Calculated properties

With LDA, we obtain for neutral O in an interstitial position in hexagonal La₂AgSi₃ (P-6m2, no. 187) (cell size N_atoms = 24) a DOS near E_F (about ±0.4 eV) of 0.526 states/eV per atom.
Calculations on monoclinic WMo₃P₆As₂ (Cm, no. 8) with HSE06 yield a DOS near E_F (about ±0.4 eV) of 0.128 states/eV per atom.